ordered CuI0.75Cl0.25 (space group #215) | PET-OMAD-S+D3(BJ) (machine-learned potential) | volume: 23 Å³/atom
Mo3Sb (space group #223), +2% (001) biaxial strain | PET-MAD-S 1.6 (machine-learned potential) | volume: 17 Å³/atom
ordered Sc3As2Te0.5S0.5 (space group #12) | r2SCAN+D3(BJ)-ATM | volume: 21 Å³/atom
LaNiAs2 (space group P4/nmm), -1% biaxial strain in the (001) plane | r²SCAN | volume: 20 Å³/atom
IrNi3Pt6Al2 (space group #156) | BEEF-vdW | volume: 15 Å³/atom
Rh6Pt (space group C2/m), +1.6% uniaxial strain along [010] | HSE | volume: 14 Å³/atom
BaCuTeO6 (space group #163) | GGA-PBEsol | volume: 15 Å³/atom
Nb3MoAs6 (space group #8), pressurized to 12 GPa | r²SCAN | volume: 17 Å³/atom